Calculated properties

hybrid DFT (HSE06) predicts that Li2 O9 Tc4 (space group P$\bar{3}$c1) has a calculated electronic band gap of 2.8 eV. DD-r2SCANH with spin-orbit coupling gives Ag4 O5 Se1 (space group I$\bar{4}$) a calculated electronic band gap of 1.6 eV. DFT (r2SCAN) gives Cu2 Hf1 Nb1 (space group Pm) a formation energy from the elements of -0.1 eV atom⁻¹. r2SCANh gives Cs3 In1 Mg1 Sn3 (space group P2$_{1}$/m) a formation energy from the elements of -0.3 eV atom⁻¹.